hydroxylated (001) face of monoclinic-phase ZrO2 bearing 7.5 bridging OH groups per square nanometer, Zr atom (in C6H18N3Zr; bonded to 3 N, and to 3 O of the surface) of the adsorbed product of the step O-H* + Zr(NMe2)4 → O-Zr(NMe2)3* + HNMe2, θ = 0.93 nm⁻² | r2SCAN+rVV10 (remark: the product may have lower forms) | shortest bond length Zr-N: 2.08 Å | longest bond length Zr-N: 2.20 Å | shortest bond length Zr-O (to the surface): 2.16 Å | longest bond length Zr-O (to the surface): 2.28 Å | height above the adsorbate-free surface's top heavy atom: 1.2 Å